First-principles data

- cleavage of a bond to H in SiH2N(C(CH3)(NCH3))(CH3)* forming SiHN(C(CH3)(NCH3))(CH3)* and H* on iridium (111): r2SCAN+rVV10//rev-vdW-DF2 (remark: the same calculation in rev-vdW-DF2 missed its lab check; the saddle is mainly another motion than the bond's breaking) activation energy from the adsorbed reactant 0.00 eV
- reaction Ru(EtCp)2* → Ru(EtCp)* + (EtCp)* on Ru(0001) precovered with 5.0 H per nm², slab area 1.59 × 10⁻¹⁴ cm² per cell: rev-vdW-DF2 (remark: this method missed its lab check on clean surfaces' barriers; the search may have missed a lower arrangement of the layer; a lower path, on which other bonds change too, may exist; the path may rise further; only an estimate, as no saddle converged) activation energy from the adsorbed reactant 1.80 eV, transition-state energy referenced to the vapor-phase reactant 0.37 eV
- elementary step CHCHC* + * → CHC* + CH* on Mo(110): RPBE//rev-vdW-DF2 activation energy from the adsorbed reactant 0.39 eV
- reaction MeCpH* → (MeCp)* + H* on Rh(211), MeCpH: 1-methylcyclopentadiene: optB88-vdW//rev-vdW-DF2 (remark: the same calculation in rev-vdW-DF2 missed its lab check) activation energy from the adsorbed reactant 0.72 eV, transition-state energy referenced to the vapor-phase reactant -2.11 eV